Simulation summary

1. WSTe on ZrSSe: r2SCAN+rVV10 with HSE06 band edges (remark: unreliable, as it has next to no gap; this method failed a lab check: barrier for holes) valence-band edge of ZrSSe above that of WSTe -1.11 eV
2. CdAs2 (100) [I4_122]/Sr4P2O (101) [I4/mmm]: r2SCAN+rVV10 ideal work of separation 1.28 J m-2, shortest distance across the interface 2.48 Å, interface dipole (ID) 1.44 eV
3. orthorhombic Mo3Ti(121) surface in Immm, No. 71: r2SCAN surface energy σ 3.1 J m-2
4. bilayer CdAlCl4: r2SCAN+rVV10 W_sep 0.168 J m-2, shear stiffness 7.65 GPa/nm, z_min(upper-layer nuclei) − z_max(lower-layer nuclei) 3.05 Å
5. La (111) [Fm-3m]/W (111) [Im-3m], lattice match 4: r2SCAN+rVV10 ideal work of separation 3.39 J m-2, shortest distance across the interface 2.73 Å, work function of La minus that of W -0.912 eV
6. GdScO3 (100) [Pnma]/SiS2 (110) [Ibam], lattice match 2: r2SCAN+rVV10 ideal work of separation 0.294 J m-2, shortest distance across the interface 2.88 Å, interface dipole (ID) 0.628 eV
7. BAs (110)/Ca interface: r2SCAN γ_int -2.79 J m-2
8. beta-gallium oxide: r2SCAN computed band-gap energy 3.0 eV [lab value: band gap = 4.8 eV]
9. Mg2Ge (110) [Fm-3m]/BP (110) [F-43m]: r2SCAN+rVV10 with HSE06 band edges valence-band edge of Mg2Ge above that of BP 0.702 eV, conduction-band edge of Mg2Ge above that of BP -0.827 eV
10. BeO (10-10) [P6_3mc]/MgSe (100) [Fm-3m]: r2SCAN+rVV10 ideal work of separation 0.441 J m-2, shortest distance across the interface 2.16 Å, interface dipole (ID) -0.420 eV
11. Pnma SrCaGe(001) on R-3c Ga2O3(01-12), fit 2: r2SCAN+rVV10 ideal work of separation 1.37 J m-2, shortest distance across the interface 2.32 Å, interface dipole (ID) -0.708 eV
12. WS2 (0001) [P6_3/mmc]/SnTe (100) [Fm-3m]: r2SCAN+rVV10 ideal work of separation 0.361 J m-2, shortest distance across the interface 3.51 Å, interface dipole (ID) 0.113 eV
13. Pb (111)/ZrO2-terminated BaZrO3 (001) interface: r2SCAN+rVV10 with HSE06 band edges n-type Schottky barrier 1.73 eV
14. FeF2 (101) [P4_2/mnm]/CaAl4O7 (100) [C2/c]: r2SCAN+rVV10 ideal work of separation 1.31 J m-2, shortest distance across the interface 1.81 Å, interface dipole (ID) 1.36 eV
15. Fd-3m LaRh2(100) on R3m BaTiO3(11-20): r2SCAN+rVV10 shortest distance across the interface 2.28 Å, interface dipole (ID) -0.919 eV
16. Im-3m Fe(100) on Fm-3m TiC(100): r2SCAN+rVV10 ideal work of separation 3.14 J m-2, shortest distance across the interface 2.01 Å, work function of Fe minus that of TiC -0.581 eV
17. MgSe (100) [Fm-3m]/Sr2Si (010) [Pnma], lattice match 3: r2SCAN+rVV10 ideal work of separation 0.896 J m-2, shortest distance across the interface 2.54 Å, interface dipole (ID) 0.458 eV
18. Pd3Te2 (110) [Cmcm]/Cu (111) [Fm-3m], lattice match 4: r2SCAN+rVV10 ideal work of separation 2.23 J m-2, shortest distance across the interface 2.45 Å, work function of Pd3Te2 minus that of Cu -0.0186 eV
19. Na (110) [Im-3m]/Co2MnGe (110) [Fm-3m]: r2SCAN+rVV10 ideal work of separation 1.37 J m-2, shortest distance across the interface 2.86 Å, work function of Na minus that of Co2MnGe -1.68 eV
20. GaP (100) [F-43m]/Cu2ZnGeS4 (001) [I-42m]: r2SCAN+rVV10 with HSE06 band edges valence-band edge of GaP above that of Cu2ZnGeS4 1.12 eV, conduction-band edge of GaP above that of Cu2ZnGeS4 1.67 eV
21. W (110)/YF3 (111) interface: r2SCAN+rVV10 interface spacing 2.09 Å
22. P4/nmm PbClF(001) on P63/mmc MoSe2(0001): r2SCAN+rVV10 ideal work of separation 0.257 J m-2, shortest distance across the interface 3.53 Å, interface dipole (ID) 0.0607 eV
23. FePt (001) [P4/mmm]/HfMo2 (100) [Fd-3m], lattice match 2: r2SCAN+rVV10 ideal work of separation 4.64 J m-2, shortest distance across the interface 2.43 Å, work function of FePt minus that of HfMo2 0.884 eV
24. CaSi on SiGe(001): r2SCAN γ_int 0.458 J m-2